crystal & symmetry & system & functional & atomic volume [Å3/atom] \\
\hline
C$_{3}$N$_{2}$NbTi$_{4}$ & R$\bar{3}$m & - & PBEsol & 9.9 \\
ordered Mg$_{0.4}$Cd$_{0.6}$Se$_{0.6}$Te$_{0.4}$ & R3m & - & PET-MAD-S 1.6+D3(BJ) (machine-learned potential) & 29.8 \\
Al$_{5}$Ru$_{3}$Ti & Imm2 & at 10 GPa & r²SCAN & 15.7 \\
Br$_{2}$I$_{4}$Rb$_{2}$W & I4/mmm & - & SevenNet-l3i5 (machine-learned potential) & 40.4 \\